[HSE06//r2SCAN+rVV10] silicon (111) surface, fully fluorine-terminated with one F per top Si atom, after adsorbing 1.7 F per nm², removal of one surface atom as SiF4(g), surface unit cell of 1.15 nm² (remark: not checked against measurements; a rebuilt layer, which a real surface needn't reach; an upper bound): ΔE_rem (minimum over sites found, any ligands supplied by the surface) = 1.41 eV
[RPBE//r2SCAN+rVV10] initially bare Si0.5Ge0.5(100), with buckled dimers (p(2×2)), after adsorbing 13.1 H per nm², removal of one surface atom as SiH4(g), 1.23 nm² cell (remark: not checked against measurements; a rebuilt layer, which a real surface needn't reach; an upper bound; one random arrangement of the alloy): ΔE_rem (minimum over sites found, any ligands supplied by the surface) = -0.24 eV
[rev-vdW-DF2//r2SCAN+rVV10] Br/CoSi2(111) (Si-Co-Si trilayer termination) at 16.4 Br nm⁻², from the clean surface, removal of one surface atom as CoBr3(g), surface unit cell of 1.10 nm² (remark: not checked against measurements; a rebuilt layer, which a real surface needn't reach; an upper bound; its electronic state is in doubt; r2SCAN+rVV10's magnetism here may be an artefact): ΔE_rem (minimum over sites found, any ligands supplied by the surface) = 5.21 eV
[rev-vdW-DF2//r2SCAN+rVV10] initially clean α-Al2O3(1-102) surface with 6.6 O atoms per nm² each replaced by 2 F, removal of one surface atom as AlF3(g), surface unit cell of 1.22 nm² (remark: not checked against measurements; a rebuilt layer, which a real surface needn't reach; an upper bound): ΔE_rem (minimum over sites found, any ligands supplied by the surface) = 3.78 eV
[rev-vdW-DF2//r2SCAN+rVV10] originally adsorbate-free Ge(100) with buckled dimer rows in p(2×2) order, with 7.8 Cl nm⁻² added by adsorption, removal of one surface atom as GeCl4(g), surface unit cell of 1.28 nm² (remark: not checked against measurements; a rebuilt layer, which a real surface needn't reach; an upper bound): ΔE_rem (minimum over sites found, any ligands supplied by the surface) = 1.60 eV
[rev-vdW-DF2//r2SCAN+rVV10] S/ZrN(100) with 19.1 S atoms nm⁻² adsorbed on the originally clean surface, removal of one surface atom as Zr(g), surface unit cell of 0.84 nm² (remark: not checked against measurements; a rebuilt layer, which a real surface needn't reach; an upper bound; its electronic state is in doubt; the slab may be too thin): ΔE_rem (minimum over sites found, any ligands supplied by the surface) = 11.52 eV
[RPBE//r2SCAN+rVV10] I/Au(100) with 8.9 I atoms nm⁻² adsorbed on the originally clean surface, removal of one surface atom as AuI(g), surface unit cell of 1.34 nm² (remark: not checked against measurements; a rebuilt layer, which a real surface needn't reach; an upper bound): ΔE_rem (minimum over sites found, any ligands supplied by the surface) = 1.16 eV
[r2SCAN+rVV10] SrO-ended tetragonal SrTiO3(001) after HBr adsorption at 9.9 per nm² on the bare surface, removal of one surface atom as SrBr2(g), surface unit cell of 1.21 nm² (remark: not checked against measurements; a lower structure may exist; a rebuilt layer, which a real surface needn't reach; an upper bound): ΔE_rem (minimum over sites found, any ligands supplied by the surface) = 3.29 eV
[RPBE//r2SCAN+rVV10] I/Al(100) with 12.6 I atoms nm⁻² adsorbed on the originally clean surface, removal of one surface atom as AlI2(g), surface unit cell of 1.27 nm² (remark: not checked against measurements; a lower structure may exist; a rebuilt layer, which a real surface needn't reach; an upper bound): ΔE_rem (minimum over sites found, any ligands supplied by the surface) = 0.04 eV
[RPBE//r2SCAN+rVV10] initially bare Ag(111), after adsorbing 10.4 O per nm², removal of one surface atom as Ag(g), 0.86 nm² cell (remark: not checked against measurements; a rebuilt layer, which a real surface needn't reach; an upper bound): ΔE_rem (minimum over sites found, any ligands supplied by the surface) = 2.15 eV
[rev-vdW-DF2//r2SCAN+rVV10] GaN(10-10), with one OH on each top Ga and one H on each top N, after replacing 4.1 OH per nm² by F, removal of one surface atom as GaF3(g), 0.99 nm² cell (remark: not checked against measurements; an upper bound): ΔE_rem (minimum over sites found, any ligands supplied by the surface) = 6.29 eV
[r2SCAN+rVV10] Cl/Pd(111) with 3.8 Cl atoms nm⁻² adsorbed on the originally clean surface, removal of one surface atom as Pd(g), surface unit cell of 0.79 nm² (remark: not checked against measurements; an upper bound; its electronic state is in doubt; r2SCAN+rVV10's magnetism here may be an artefact): ΔE_rem (minimum over sites found, any ligands supplied by the surface) = 5.26 eV
[RPBE//r2SCAN+rVV10] initially bare Rh(111), after adsorbing 8.0 F per nm², removal of one surface atom as RhF(g), 0.75 nm² cell (remark: not checked against measurements; an upper bound; r2SCAN+rVV10's magnetism here may be an artefact): ΔE_rem (minimum over sites found, any ligands supplied by the surface) = 4.29 eV
[r2SCAN+rVV10] initially bare Ir(111), after adsorbing 23.6 O per nm², removal of one surface atom as IrO3(g), 0.76 nm² cell (remark: not checked against measurements; a rebuilt layer, which a real surface needn't reach; an upper bound; r2SCAN+rVV10's magnetism here may be an artefact): ΔE_rem (minimum over sites found, any ligands supplied by the surface) = 5.06 eV
[rev-vdW-DF2//r2SCAN+rVV10] AlN(0001) with 75% of the surface Al atoms terminated by NH2 and 25% by NH3, after adsorption of 8.0 HCl/nm², removal of one surface atom as AlCl3(g), surface unit cell of 1.00 nm² (remark: not checked against measurements; an upper bound; the polar slab has an unscreened field): ΔE_rem (minimum over sites found, any ligands supplied by the surface) = 6.28 eV
[r2SCAN+rVV10] hydroxylated rutile SnO2(110) slab (OH_t = 4.7 nm⁻², OH_b = 4.7 nm⁻²) after OH→Br exchange of 4.7 nm⁻², removal of one surface atom as SnBr4(g), surface unit cell of 1.29 nm² (remark: not checked against measurements; an upper bound; sensitive to the slab's thickness): ΔE_rem (minimum over sites found, any ligands supplied by the surface) = 6.22 eV
[r2SCAN+rVV10] diamond(100)-(2×1), with one H on each dimer atom, after replacing 4.0 H per nm² by Br, removal of one surface atom as CBr4(g), 1.01 nm² cell (remark: not checked against measurements; an upper bound): ΔE_rem (minimum over sites found, any ligands supplied by the surface) = 12.44 eV
[RPBE//r2SCAN+rVV10] initially bare GaAs(110), after adsorbing 4.4 H per nm², removal of one surface atom as GaH3(g), 1.35 nm² cell (remark: not checked against measurements; an upper bound): ΔE_rem (minimum over sites found, any ligands supplied by the surface) = 2.95 eV
[r2SCAN+rVV10] O/Nb(110) with 13.0 O atoms nm⁻² adsorbed on the originally clean surface, removal of one surface atom as NbO2(g), surface unit cell of 0.92 nm² (remark: not checked against measurements; an upper bound): ΔE_rem (minimum over sites found, any ligands supplied by the surface) = 8.21 eV
[RPBE//r2SCAN+rVV10] 4H-SiC(000-1) with one H per top C atom, after an uptake of 6.1 O nm⁻², removal of one surface atom as Si(g), surface unit cell of 0.98 nm² (remark: not checked against measurements; a rebuilt layer, which a real surface needn't reach; an upper bound; on the hexagonally stacked one of this polytype's two terraces; this coverage is unstable against its neighbours, or a lower structure was missed): ΔE_rem (minimum over sites found, any ligands supplied by the surface) = 8.63 eV
[rev-vdW-DF2//r2SCAN+rVV10] O/InP(110) with 16.3 O atoms nm⁻² adsorbed on the originally clean surface, removal of one surface atom as PO(g), surface unit cell of 1.47 nm² (remark: not checked against measurements; a rebuilt layer, which a real surface needn't reach; an upper bound): ΔE_rem (minimum over sites found, any ligands supplied by the surface) = 5.11 eV
[r2SCAN+rVV10] initially pristine α-MoO3(010) with HCl adsorbed at 5.4 nm⁻², removal of one surface atom as H2O(g), surface unit cell of 1.29 nm² (remark: not checked against measurements; a rebuilt layer, which a real surface needn't reach; an upper bound; the slab may be too thin): ΔE_rem (minimum over sites found, any ligands supplied by the surface) = 3.80 eV
[r2SCAN+rVV10] NbN(100) from a bare start, with 2.6 N per nm² substituted, each by 3 F, removal of one surface atom as NF3(g), surface unit cell of 0.78 nm² (remark: not checked against measurements; an upper bound): ΔE_rem (minimum over sites found, any ligands supplied by the surface) = 13.46 eV
[HSE06//r2SCAN+rVV10] hydroxylated MgO (111) facet (initially 13.1 bridging OH/nm²) at a surface uptake of 1.1 HCl/nm², removal of one surface atom as H2O(g), surface unit cell of 0.92 nm² (remark: not checked against measurements; an upper bound): ΔE_rem (minimum over sites found, any ligands supplied by the surface) = 0.51 eV
[r2SCAN+rVV10] Cl/In0.5Ga0.5As(110) with 16.5 Cl atoms nm⁻² adsorbed on the originally clean surface, removal of one surface atom as AsCl3(g), surface unit cell of 1.46 nm² (remark: not checked against measurements; a rebuilt layer, which a real surface needn't reach; an upper bound; the alloy is an ordered stand-in): ΔE_rem (minimum over sites found, any ligands supplied by the surface) = 1.68 eV
[r2SCAN+rVV10] initially bare Mo(211), after adsorbing 16.5 S per nm², removal of one surface atom as Mo(g), 0.97 nm² cell (remark: not checked against measurements; a rebuilt layer, which a real surface needn't reach; an upper bound; r2SCAN+rVV10's magnetism here may be an artefact): ΔE_rem (minimum over sites found, any ligands supplied by the surface) = 5.72 eV
[r2SCAN+rVV10] reconstructed clean C54-TiSi2(001) after adsorption of 11.5 F per nm², removal of one surface atom as SiF4(g), surface unit cell of 1.57 nm² (remark: not checked against measurements; a rebuilt layer, which a real surface needn't reach; an upper bound): ΔE_rem (minimum over sites found, any ligands supplied by the surface) = 0.66 eV
[r2SCAN+rVV10] HCl-adsorbed a-InGaZnO4 (6.0 HCl/nm², initially bare surface), removal of one surface atom as InCl3(g), surface unit cell of 1.16 nm² (remark: not checked against measurements; a rebuilt layer, which a real surface needn't reach; an upper bound; one patch of a glass that a learned potential made): ΔE_rem (minimum over sites found, any ligands supplied by the surface) = 4.71 eV
[rev-vdW-DF2//r2SCAN+rVV10] reconstructed NH2-bearing α-cristobalite SiO2(101) carrying 4.9 adsorbed HCl per nm², removal of one surface atom as SiCl4(g), surface unit cell of 1.63 nm² (remark: not checked against measurements; an upper bound; the surface is metastable, as it has a lower form): ΔE_rem (minimum over sites found, any ligands supplied by the surface) = 6.26 eV
[r2SCAN+rVV10] β-Si3N4(0001) with 6.0 F and 6.0 NH per nm², after adsorbing 4.0 HF per nm², removal of one surface atom as SiF4(g), 1.50 nm² cell (remark: not checked against measurements; a rebuilt layer, which a real surface needn't reach; an upper bound): ΔE_rem (minimum over sites found, any ligands supplied by the surface) = 3.60 eV
[rev-vdW-DF2//r2SCAN+rVV10] 0.8 HF nm⁻² adsorbed on fluorinated anatase TiO2(001) bearing 4.7 terminal F nm⁻², removal of one surface atom as TiF4(g), surface unit cell of 1.28 nm² (remark: not checked against measurements; a rebuilt layer, which a real surface needn't reach; an upper bound): ΔE_rem (minimum over sites found, any ligands supplied by the surface) = 3.82 eV
[rev-vdW-DF2//r2SCAN+rVV10] initially clean rutile GeO2(110) with 2.8 adsorbed HF molecules per nm², removal of one surface atom as H2O(g), surface unit cell of 1.07 nm² (remark: not checked against measurements; an upper bound; sensitive to the slab's thickness): ΔE_rem (minimum over sites found, any ligands supplied by the surface) = 3.07 eV